First-principles data

[PBEsol] Si: silicon with 1 B, 1 N and 2 H added, and 1 Si removed, structure a5ab10: energy referenced to the starting point = -3.28 eV
[r2SCAN] HfO2: polar orthorhombic HfO2 with 1 C and 1 Zr added, and 1 Hf and 2 O removed, in charge state +2, structure 357bd7: energy referenced to the starting point = -0.19 eV